DFT results

When tetragonal Hf3NbPd2 (space group P4/mmm) is calculated with DFT (r2SCAN), the real part of the dielectric function at 633 nm is -9.9 and the imaginary part of the relative permittivity at 633 nm is 15.
When tetragonal Ca2YAg2 (space group P4/mbm) is calculated with DFT (r2SCAN), the real part of the dielectric function at 633 nm is -10 and the imaginary part of the relative permittivity at 633 nm is 12.
When CaAg5Sn2 (space group Immm) is calculated with DFT (r2SCAN), the real part of the dielectric function at 633 nm is -8.1 and the imaginary part of the relative permittivity at 633 nm is 14.
When Sr2Ag2Zn3 (space group C2/m) is calculated with DFT (r2SCAN), the real part of the dielectric function at 633 nm is -11 and the imaginary part of the relative permittivity at 633 nm is 9.5.
When monoclinic Pd6Ag2Sn (space group C2/m) is calculated with DFT (r2SCAN), the real part of the dielectric function at 633 nm is -8.4 and the imaginary part of the relative permittivity at 633 nm is 18.
When monoclinic Zr2IrGa3 (space group Cm) is calculated with DFT (r2SCAN), the real part of the dielectric function at 633 nm is 2.0 and the imaginary part of the relative permittivity at 633 nm is 21.
When rhombohedral LaPd4ZnAl2 (space group R-3m) is calculated with DFT (r2SCAN), the real part of the dielectric function at 633 nm is -12 and the imaginary part of the relative permittivity at 633 nm is 9.3.
When rhombohedral La4InGa2 (space group R-3m) is calculated with DFT (r2SCAN), the real part of the dielectric function at 633 nm is -1.4 and the imaginary part of the relative permittivity at 633 nm is 20.
We ran DFT (r2SCAN) on tetragonal Ca2AuAl7 (space group P4mm) and found that its real part of the dielectric function at 633 nm is 2.8 and its imaginary part of the relative permittivity at 633 nm is 34.
When monoclinic Sc2AlSi2 (space group C2/m) is calculated with DFT (r2SCAN), the real part of the dielectric function at 633 nm is 2.8 and the imaginary part of the relative permittivity at 633 nm is 21.
We ran DFT (r2SCAN) on orthorhombic Mg3Ag3Zn2 (space group Immm) and found that its real part of the dielectric function at 633 nm is -21 and its imaginary part of the relative permittivity at 633 nm is 20.
When tetragonal VNiIrGa (space group I-4m2) is calculated with DFT (r2SCAN), the real part of the dielectric function at 633 nm is 14 and the imaginary part of the relative permittivity at 633 nm is 26.
When hexagonal MnFeGe (space group P-62m) is calculated with DFT (r2SCAN), the real part of the dielectric function at 633 nm is 1.3 and the imaginary part of the relative permittivity at 633 nm is 26.
We ran DFT (r2SCAN) on Sc2RuAg (space group Fm-3m) and found that its real part of the dielectric function at 633 nm is -2.1 and its imaginary part of the relative permittivity at 633 nm is 14.
When tetragonal La5Sc2Mg (space group I4mm) is calculated with DFT (r2SCAN), the real part of the dielectric function at 633 nm is -16 and the imaginary part of the relative permittivity at 633 nm is 23.
We ran DFT (r2SCAN) on orthorhombic ZrWMo (space group Imma) and found that its real part of the dielectric function at 633 nm is 3.9 and its imaginary part of the relative permittivity at 633 nm is 37.
We ran DFT (r2SCAN) on monoclinic TiPt2Zn2 (space group C2/m) and found that its real part of the dielectric function at 633 nm is 3.3 and its imaginary part of the relative permittivity at 633 nm is 25.
When BaPtGe3 (space group I4mm) is calculated with DFT (r2SCAN), the real part of the dielectric function at 633 nm is 4.0 and the imaginary part of the relative permittivity at 633 nm is 17.
When tetragonal ScRu4Sn3 (space group I4/mmm) is calculated with DFT (r2SCAN), the real part of the dielectric function at 633 nm is 11 and the imaginary part of the relative permittivity at 633 nm is 19.
We ran DFT (r2SCAN) on tetragonal FeNiRh2 (space group P4/mmm) and found that its real part of the dielectric function at 633 nm is -12 and its imaginary part of the relative permittivity at 633 nm is 36.
When Pd3Se (space group Immm) is calculated with DFT (r2SCAN), the real part of the dielectric function at 633 nm is -0.06 and the imaginary part of the relative permittivity at 633 nm is 20.
When orthorhombic Y2CoNiGe4 (space group Amm2) is calculated with DFT (r2SCAN), the real part of the dielectric function at 633 nm is 2.9 and the imaginary part of the relative permittivity at 633 nm is 14.
We ran r2SCAN+rVV10 on HgInCl (space group I4/mmm) and found that its real part of the dielectric function at 633 nm is 15 and its imaginary part of the relative permittivity at 633 nm is 5.3.
We ran DFT (r2SCAN) on cubic V6SiP (space group Pm-3) and found that its real part of the dielectric function at 633 nm is 4.2 and its imaginary part of the relative permittivity at 633 nm is 33.
We ran DFT (r2SCAN) on Ca2Pt4Zn3 (space group Cmce) and found that its real part of the dielectric function at 633 nm is -5.6 and its imaginary part of the relative permittivity at 633 nm is 19.
We ran DFT (r2SCAN) on monoclinic MgAu2Sn (space group Pm) and found that its real part of the dielectric function at 633 nm is -21 and its imaginary part of the relative permittivity at 633 nm is 21.
When Ca3In4Sn (space group Cmcm) is calculated with DFT (r2SCAN), the real part of the dielectric function at 633 nm is 3.1 and the imaginary part of the relative permittivity at 633 nm is 28.
When orthorhombic NbCoSi (space group Pnma) is calculated with DFT (r2SCAN), the real part of the dielectric function at 633 nm is 6.0 and the imaginary part of the relative permittivity at 633 nm is 27.
We ran r2SCAN+rVV10 on CaAgBi2 (space group P4/mmm) and found that its real part of the dielectric function at 633 nm is -7.8 and its imaginary part of the relative permittivity at 633 nm is 9.7.
We ran DFT (r2SCAN) on Ti4Nb4Mo (space group I4/mmm) and found that its real part of the dielectric function at 633 nm is -5.1 and its imaginary part of the relative permittivity at 633 nm is 19.
When monoclinic Mg2HfZr (space group P21/m) is calculated with DFT (r2SCAN), the real part of the dielectric function at 633 nm is -4.0 and the imaginary part of the relative permittivity at 633 nm is 28.
When Sr2Ag2Ge (space group C2/m) is calculated with DFT (r2SCAN), the real part of the dielectric function at 633 nm is -2.7 and the imaginary part of the relative permittivity at 633 nm is 14.